BaPbZr2O6 (space group Amm2), +2.4% biaxial strain in the (001) plane by PET-OMat-S (machine-learned potential) => volume per atom 15.6 Å³ per atom
ordered In₀.₅Ga₀.₅Sb (space group P3m1) by PBE+D3(BJ) => volume per atom 32.3 Å³ per atom